DFT results

crystal; space group; theory; total magnetic moment per atom [Bohr magnetons per atom]
TaNi7As2; I4/mmm; DFT (r2SCAN); 0.08
MgFe₂Mo₂O₈Cl₂; C2/m, monoclinic; r2SCAN+U; 0.00
K4BiPu3S8; R-3m; r2SCAN+rVV10; 0.94
Ba₆ZnGa₃; P2₁/m, monoclinic; DFT (r2SCAN); 0.00
Ca₂CoIr₂; Immm, orthorhombic; DFT (r2SCAN); 0.00
C₄H₈CoO₇; P1̄, triclinic; r2SCAN+U+rVV10; 0.15
YSc₄Si₄; P2₁2₁2₁, orthorhombic; DFT (r2SCAN); 0.14
ScTi₂In; Ama2, orthorhombic; DFT (r2SCAN); 0.95
CsTlPuO4; Imma; r2SCAN+U; 0.00
NbCoAl₂; P4/mmm, tetragonal; DFT (r2SCAN); 0.00
AgRuF₅; C2/c, monoclinic; DFT (r2SCAN); 0.00
tetragonal Sr₈Fe₈O₂₃; -; r2SCAN+U; 0.67
YCo₂Rh₂B₄; P4₂mc, tetragonal; DFT (r2SCAN); 0.00
TlSr₂MnO₅; P4/mmm, tetragonal; r2SCAN+U; 0.00
LaVOSe₂; C2/m, monoclinic; DFT (r2SCAN); 0.00
AgMn₂Br₆; P3̄1m, trigonal; r2SCAN+U+rVV10; 1.00
EuCuO₂; R3̄m, rhombohedral; DFT (r2SCAN); 1.50
Bi₂MnPdO₆; R3, rhombohedral; r2SCAN+U; 0.00
ScZrAu₂; P4/mmm, tetragonal; DFT (r2SCAN); 0.00
Ca₆Sb₂PS; P2₁/c, monoclinic; r2SCAN+rVV10; 0.10
KAgPuSe₃; Cmcm, orthorhombic; r2SCAN+rVV10; 0.00
Sc₆PdSi₂; P6̄2m, hexagonal; DFT (r2SCAN); 0.35
HfMn₄Pt₁₅; P4/mmm, tetragonal; DFT (r2SCAN); 0.93
Ti₂Ni₃Zn; P3̄m1, trigonal; DFT (r2SCAN); 0.00